Computed values

* SrSn2Cl6·5H2O (C2/c): r2SCAN+rVV10 elastic modulus c11 34.4 GPa, elastic modulus c12 12.8 GPa, elastic modulus c13 10.6 GPa, elastic modulus c22 33.1 GPa, elastic modulus c23 14.6 GPa, elastic modulus c33 48.3 GPa
* Ag2ZnSnTe4 (silver zinc tin telluride) (I-4): r2SCAN + spin-orbit coupling VB split-off energy 0.66 eV, spin-splitting energy ΔE (VB) 0.00 meV, spin-splitting parameter α of the valence band 0.28 eV Å, spin splitting ΔCB 0.00 meV, spin-splitting strength α in the conduction band 0.06 eV Å
* YWB3 (yttrium tungsten boride) (P21/m): r2SCAN density of states at the Fermi level 0.22 per eV per atom
* Li3SbO4 (P2/c): r2SCAN formation energy from the elements -2.02 eV/atom